r2SCAN gives a zinc dopant on a copper site in Ba1 Cu2 Mg1 Si2 (P-3m1) (5.56% Zn-doped) a D(E) averaged from about 0.4 eV below to about 0.4 eV above EF of 0.426 states/eV per atom.

PBEsol gives an arsenic dopant on a germanium site in Ge1 Ta1 (P2_13) (1 out of 16) a D(E) averaged from about 0.4 eV below to about 0.4 eV above EF of 0.356 states/eV per atom.

r2SCAN predicts that an oxygen dopant on a nitrogen site (site 3 of 3) in C1 N1 Nb1 Ta1 (P3m1) (1 out of 12) has a D(E) averaged from about 0.4 eV below to about 0.4 eV above EF of 0.352 states/eV per atom.

optPBE-vdW gives Co1 Ir1 Mn2 Rh2 Si2 (P-4m2) a D(E) averaged from about 0.4 eV below to about 0.4 eV above EF of 0.521 states/eV per atom, a degree of spin polarisation around EF of -1.13 % and a maximum atom-resolved spin moment of 3.464 μB.

r2SCAN+rVV10+SOC predicts that a tin dopant on a zinc site (next to 1 Co, 2 Mg and 9 Zn) in Co1 Mg1 Zn11 (P-1) (1 out of 22) has a D(E) averaged from about 0.4 eV below to about 0.4 eV above EF of 0.321 states/eV per atom.

r2SCAN predicts that Ca1 Ni3 Sb2 (C2/m) has a D(E) averaged from about 0.4 eV below to about 0.4 eV above EF of 0.712 states/eV per atom.

r2SCAN predicts that Ta6CoC3S6 (C2/m) has a D(E) averaged from about 0.4 eV below to about 0.4 eV above EF of 0.275 states/eV per atom, a degree of spin polarisation around EF of -9.59 % and a maximum atom-resolved spin moment of 1.788 μB.

r2SCAN predicts that C1 Ti1 V1 (I4_1md) has a D(E) averaged from about 0.4 eV below to about 0.4 eV above EF of 0.655 states/eV per atom.

r2SCAN+SOC gives N6 Nb4 Ta1 V1 (R3) a D(E) averaged from about 0.4 eV below to about 0.4 eV above EF of 0.212 states/eV per atom.

MS1 predicts that TaW2Mo5 (P42/mmc) has a D(E) averaged from about 0.4 eV below to about 0.4 eV above EF of 0.463 states/eV per atom.

HSE06 predicts that Ag3In (I4/mmm) (remark: doubtful: the k-mesh, or the interpolation on it, may be too coarse) has a D(E) averaged from about 0.4 eV below to about 0.4 eV above EF of 0.268 states/eV per atom.

r2SCAN+SOC gives a lead dopant on an aluminum site (5-fold site) in Ag1 Al2 La1 Pd1 (Cmme) (1 out of 12) a D(E) averaged from about 0.4 eV below to about 0.4 eV above EF of 0.590 states/eV per atom.

PBEsol predicts that a neutral phosphorus vacancy (6-fold site) in Co6 Fe1 P4 (P-6m2) (supercell size: 33 atoms) (remark: not the ground state) has a D(E) averaged from about 0.4 eV below to about 0.4 eV above EF of 0.793 states/eV per atom, a degree of spin polarisation around EF of -33.95 %, a total magnetic moment per cell of 11.37 μB and a maximum atom-resolved spin moment of 2.804 μB.

EV93 gives a neutral platinum antisite on the germanium site (site 1 of 2) in platinum digermanide (PtGe2) (P-1) (supercell size: 36 atoms) a D(E) averaged from about 0.4 eV below to about 0.4 eV above EF of 0.393 states/eV per atom.

PBEsol gives a neutral palladium vacancy (12-fold site) in As1 Co1 Pd5 (P4/mmm) (supercell size: 28 atoms) a D(E) averaged from about 0.4 eV below to about 0.4 eV above EF of 0.840 states/eV per atom, a degree of spin polarisation around EF of -1.63 %, a total magnetic moment per cell of 0.121 μB and a maximum atom-resolved spin moment of 2.241 μB.

PBEsol gives Mo3 Nb1 Ti2 (C2) a D(E) averaged from about 0.4 eV below to about 0.4 eV above EF of 0.952 states/eV per atom.